## surface step CoCl₂* + Al* → AlCl* + CoCl* on the (0001) face of cobalt
harmonic transition-state theory on rev-vdW-DF2 results
remark: this method missed its lab check on barriers; the saddle has no imaginary mode on a rigid slab; the saddle is only one stage's, and another may be higher; DFT didn't follow the whole path
log10 of the forward rate constant in s⁻¹ (200 °C, per site at unit coverages): 12.1
log10 of the forward rate constant in s⁻¹ (300 °C, per site at unit coverages): 12.2
log10 of the forward rate constant in s⁻¹ (400 °C, per site at unit coverages): 12.3
log10 of the backward rate constant in s⁻¹ (300 °C, per site at unit coverages): 8.0

## monoclinic HfO₂ (P2₁/c, No. 14), defect pair of a silicon substitutional on hafnium and a tin substitutional on hafnium (Si_{Hf}–Sn_{Hf}), charge state -2
r2SCAN results
Bader charge of O (one atom 4.0 Å from the defect's centre): -1.34 e
Bader charge of O (one atom 4.1 Å from the defect's centre): -1.32 e
Bader charge of Hf (one atom 4.8 Å from the defect's centre): 2.63 e

## low quartz (SiO₂), defect pair of an aluminum substitutional on silicon and a carbon substitutional on oxygen (Al_{Si}–C_{O}), charge state +1
r2SCAN results
Bader charge of O (one atom 1.6 Å from the defect's centre): -1.30 e
Bader charge of O (one atom 1.9 Å from the defect's centre): -1.59 e
Bader charge of O (one atom 2.1 Å from the defect's centre): -1.62 e
Bader charge of Si (one atom 2.7 Å from the defect's centre): 3.12 e
Bader charge of O (one atom 2.9 Å from the defect's centre): -1.66 e
Bader charge of O (one atom 3.2 Å from the defect's centre): -1.61 e

## amorphous Al₂O₃ with 7.2 OH/nm², reaction OH* + pyrrole → NC4H4* + H2O, supercell area of 1.11 nm²
optB88-vdW//r²SCAN+rVV10 results
remark: not checked against measurements; one patch of a glass that a learned potential made; other bonds change too; the slab has a lower form
reaction energy (from the separated reactants to the adsorbed products): -0.01 eV
reaction energy (from the separated reactants to the separated products): 0.97 eV
desorption energy of the gaseous product: 0.99 eV

## single iridium atom on the (211) face of molybdenum
transition-state theory on r²SCAN+rVV10 results
remark: this method missed its lab check on barriers; the program warned about an electronic state; the slab's magnetism may be an artefact
rate per path of hopping in the second easiest direction (25 °C): 9.8e-18 s⁻¹
rate per path of hopping in the second easiest direction (100 °C): 6.9e-12 s⁻¹
rate per path of hopping in the second easiest direction (250 °C): 3.2e-05 s⁻¹
rate per path of hopping in the second easiest direction (400 °C): 0.16 s⁻¹

## ordered Ge₀.₂₅Si₀.₇₅ (P4̄m2, No. 115), manganese interstitial (Mnᵢ), ordered phase of the alloy
DD-RSH-CAM results
remark: a lower state may be missing; this method missed its lab check
highest stable charge: 2 e
lowest stable charge: 0.00 e

## amorphous multicomponent oxide with In, Ga and Zn cations in a mole ratio of 3:1:2, O atom (neighbours Zn at 1.99 Å (which has 4 O), In at 2.14 Å (5 O), In at 2.30 Å (5 O), In at 2.39 Å (4 O); 2.97 Å from the defect) at an O vacancy (charge 0; the missing O was bonded to 3 In and 1 Zn; nearest metals Zn at 1.5 Å, In at 2.0 Å, In at 2.4 Å, In at 2.7 Å and In at 3.4 Å), broadening = 1 eV, energy calibrated to expt. ZnO peak
LAK with a full core hole on r²SCAN geometries results
remark: not checked against measurements; a learned potential made the glass; includes a lasting rearrangement of the glass
peak cross-section of the O K-edge absorption (the only peak): 0.85 Mb

## baddeleyite (ZrO₂), rhenium substitutional on zirconium (Re_{Zr}), total magnetic moment 1 μB for q = -4 and 0 μB for q = -5
HSE06 results
remark: one charge is never the lowest (negative U)
transition level above valence band (-4/-5): 4.82 eV
transition level below conduction band (-4/-5): 0.47 eV

## gas-phase reaction [Cu(OtBu)]2 → 2 Cu(OtBu)
a collision-limit estimate on ωB97M(2)//PBE0-D3(BJ) results
remark: not checked against measurements
log10 of an upper bound on the high-pressure rate constant in s⁻¹ (200 °C): -8.2
log10 of an upper bound on the high-pressure rate constant in s⁻¹ (300 °C): -3.3
log10 of an upper bound on the high-pressure rate constant in s⁻¹ (400 °C): 0.0

## a Ge dangling bond (backed by three Ge) near the interface of GeO2 on Ge(111), 1.0 Å into the Ge from interface 1, Fermi level at the VBM of Ge, against H2 molecules
HSE06 results
remark: one site in one model; not checked against measurements
formation energy from the H-passivated site (charge +1): 1.01 eV
formation energy from the H-passivated site (charge 0): 0.78 eV
formation energy from the H-passivated site (charge -1): 0.91 eV

## the gas-phase ligand exchange IrF6 + Zn(C2H5)2 → Ir(C2H5)F5 + Zn(C2H5)F
PW6B95-D3(BJ)//ωB97X-D3(BJ) results
remark: not checked against measurements; strong spin-orbit coupling is left out
reaction enthalpy at 298 K: -146.4 kJ/mol

## paired Al_Hf and V_O at the 180° DW on (100) in o-HfO₂ (Pca2_1), with the tetragonal pattern reversed and the polar layers in register, charge +1, defect at (0, 0, 0) and (-0.25, -0.25, -0.25) of the non-polar parent's cell, 3-fold O site, one defect per 51 Å² of wall
PBEsol on r²SCAN+rVV10 geometries results
remark: not checked against measurements; the defect partly reverses its neighbours; uncorrected for its images' field, which can attract the wall; the defect changes its form as the wall passes
size of its energy difference between the two domains: 0.005 eV

## N vacancy near the interface of SiO₂ on Si₃N₄, site in the amorphous Si₃N₄ film, 3.1 Å off interface 1, CN = 3 (Si)
HSE06 results
remark: one site in one model; a metastable level; a nearby site is lower; a lower state of another sort isn't counted; not converged with the cell's size; this method missed its lab check
transition level above valence band of amorphous Si3N4 (-2/-3): 2.74 eV
transition level below conduction band of amorphous Si3N4 (-2/-3): 1.71 eV
transition level above valence band of amorphous SiO2 (-2/-3): 5.15 eV
transition level below conduction band of amorphous SiO2 (-2/-3): 2.32 eV

## aqueous cleavage of the Ge-Ge bond of Ge(GeH3)(OH)2-GeH3 (a cluster model of germanium) by HF with acetic acid, 3 extra explicit H2O, [preassociated etchant] = 1 M, associative mechanism
ωB97M-V/C-PCM//B3LYP-D4 results
remark: this method missed its lab check; ωB97M-V's barriers for Ge and SiGe are far above those from measured etch rates
Gibbs energy barrier at 25 °C (largest rise from the reactants or any minimum reached first): 144.8 kJ/mol
log10 of the Eyring rate per bond in s⁻¹ (25 °C, 1 mol/L of preassociated etchant): -12.6

## InAl7N8 (Cm), Ga on In's site, an ordered alloy, with the pure elements as reservoirs
r²SCAN with HSE06 band edges results
remark: not checked against measurements
formation energy with Fermi level in mid gap: -1.82 eV
most stable charge with Fermi level in mid gap: 0.00 e

## B and La co-doped wurtzite AlN (8.33% and 8.33% of cation sites, respectively), unstressed, disorder represented by a single Al₄₀B₄La₄N₄₈ quasirandom cell
r²SCAN+rVV10 results
effective coordination number of Al: 4.0
mean bond length of Al: 1.901 Å
effective coordination number of B: 3.2
mean bond length of B: 1.553 Å
effective coordination number of La: 4.0
mean bond length of La: 2.312 Å

## gas-phase dissociation HfCl2(NMe2)2⁺ → HfCl(NMe2)2 + Cl⁺
ωB97M-V//ωB97X-D3(BJ) results
remark: not checked against measurements
dissociation energy at 0 K: 10.61 eV

## cyclo[C(CHCH₃)CHCHCHCH] surface species on ruthenium (101̄1)
rev-vdW-DF2 results
shortest bond from adsorbate C to surface Ru: 2.14 Å
longest C-C bond length within the adsorbate: 1.51 Å

## amorphous InGaZnO₄ with a low mass density of 5.53 g cm⁻³, O atom (bonded to 1 In, 1 Ga and 1 Zn; 3.34 Å from the defect) at an O vacancy (charge +2; the missing O was bonded to 2 In and 2 Zn; nearest metals In at 2.0 Å, Zn at 2.5 Å, In at 2.6 Å, Zn at 3.1 Å and Zn at 3.3 Å)
LAK on r²SCAN geometries results
remark: such values missed their lab check; a learned potential made the glass; includes a lasting rearrangement of the glass
quadrupole coupling C_Q of ¹⁷O: -3.94 MHz

## amorphous In-Ga-Zn oxide (In:Ga:Zn = 3:1:1), O atom (bonded to 3 In and 1 Ga; 3.44 Å from the defect) at an O vacancy (charge +2; the missing O was bonded to 2 In and 2 Zn; nearest metals In at 2.2 Å, In at 2.3 Å, Zn at 2.4 Å, Zn at 2.8 Å and Zn at 3.0 Å)
r2SCAN results
remark: such values missed their lab check; a learned potential made the glass
quadrupole coupling C_Q of ¹⁷O: -1.47 MHz
field-gradient asymmetry η: 0.30

## fcc Al, silicon-vacancy complex (Si_{Al}–v_{Al}), in the lowest-energy configuration along its migration path
r2SCAN results
remark: a rival form or path lies close; the same calculation in PBEsol missed its lab check
relaxation volume: -6.7 Å³

## SiF(CH₃)₂(ads) → Si(CH₃)₂(ads) + F(ads) on the Ir(111) surface
rev-vdW-DF2 results
remark: this method missed its lab check
activation barrier from the adsorbed reactant: 1.26 eV

## Cd-doped polar orthorhombic ZrO₂ (Pca2₁) with Cd on 6.25% of cation sites and charge-compensating vacancies on 3.12% of O sites, zero stress, one Zr₃₀Cd₂O₆₂ SQS supercell, coherent switching, oxygen moving across the cation planes, Pbcm pathway
r²SCAN+rVV10 results
volume per cation site (at the transition state): 33.47 Å³
calculated band gap (at the transition state): 3.35 eV

## the reaction TiBr4* → TiBr3* + Br* on Si-terminated C54-TiSi2(111) precovered with 10.3 Cl per nm², 1.36 nm² cell
optB88-vdW//rev-vdW-DF2 results
remark: the same calculation in rev-vdW-DF2 missed its lab check on clean surfaces' barriers; the layer has a lower arrangement that the search missed; the saddle has no imaginary mode on a rigid slab; the surface itself rearranges; counts from the reactant's rearranged layer; the top may be too high, as its layer is in a higher form than the reactant's; may include a further rebuilding of the surface; it binds differently on the clean surface
energy of the transition state less that on the clean surface, both relative to the gas: 1.16 eV